Computed values

| compound | space group | case | functional | remark | initial-state shift in S 2p core-electron binding energy (ΔCEBE) from its perfect-crystal value, for a single atom 2.3 Å from the defect center [eV] | Mo 3d binding-energy shift from the defect-free crystal in the initial-state approximation (average of 2 atoms 2.4 Å from the defect center) [eV] | S 2p binding-energy shift from the defect-free crystal in the initial-state approximation (average of 2 atoms 2.6 Å from the defect center) [eV] | S 2p binding-energy shift from the defect-free crystal in the initial-state approximation (average of 2 atoms 3.1 Å from the defect center) [eV] | Mo 3d binding-energy shift from the defect-free crystal in the initial-state approximation (average of 2 atoms 3.3 Å from the defect center) [eV] | initial-state shift in S 2p core-electron binding energy (ΔCEBE) from its perfect-crystal value, for a single atom 3.4 Å from the defect center [eV] |
|---|---|---|---|---|---|---|---|---|---|---|
| 2H-MoS2 | P63/mmc | C on S's site next to W on Mo's site, 2H polytype, at the measured lattice, charge 0 | r²SCAN | such values missed their lab check, which had only other elements | 0.08 | -0.19 | -0.01 | -0.04 | -0.06 | -0.04 |